Simulation summary

With r²SCAN-D4//ωB97X-D3(BJ), we obtain for F⁺ fragment ion production via e⁻ + MoO2F2 → MoO2F + F⁺ + 2e⁻ in the gas phase (remark: not checked against measurements) a thermodynamic threshold energy at 0 K of 23.32 eV.

With r²SCAN-D4//ωB97X-D3(BJ), we obtain for the gas-phase dissociative ionization e⁻ + Zn(iBu) → Zn⁺ + iBu + 2 e⁻ (remark: not checked against measurements) a thermodynamic threshold energy at 0 K of 10.01 eV.

With B2GP-PLYP-D3(BJ)//ωB97X-D3(BJ), we obtain for dissociative electron capture by gaseous ZnI2 to give ZnI + I⁻ (remark: not checked against measurements) a thermodynamic threshold energy at 0 K of 0.24 eV.

Calculations on the gas-phase dissociative electron attachment e⁻ + Hguan → CH3CHNC(N(CH3)2)NHCH(CH3)2⁻ + CH3 (parent molecule: N,N'-diisopropyl-N'',N''-dimethylguanidine) with ωB97M-V//ωB97X-D3(BJ) (remark: not checked against measurements) yield a thermodynamic threshold energy at 0 K of 3.25 eV.

With B2GP-PLYP-D3(BJ)//ωB97X-D3(BJ), we obtain for dissociative electron attachment to gas-phase HfClBr3 yielding HfBr3⁻ + Cl (remark: not checked against measurements) a thermodynamic threshold energy at 0 K of 3.90 eV.

With B2GP-PLYP-D3(BJ)//ωB97X-D3(BJ), we obtain for the gas-phase dissociative electron attachment e⁻ + TeMe(SH) → Te(SH) + CH3⁻ (remark: not checked against measurements) a thermodynamic threshold energy at 0 K of 2.17 eV.

Calculations on H⁻ formation from gaseous SnH(SiH3) by electron-induced ion-pair dissociation, leaving Sn(SiH3)⁺ with ωB97M-V//ωB97X-D3(BJ) (remark: not checked against measurements) yield a thermodynamic threshold energy at 0 K of 8.90 eV.

Calculations on the gas-phase dissociative ionization e⁻ + RhH3 → RhH2 + H⁺ + 2 e⁻ with CCSD(T)//ωB97X-D3(BJ) (remark: not checked against measurements) yield a thermodynamic threshold energy at 0 K of 16.55 eV.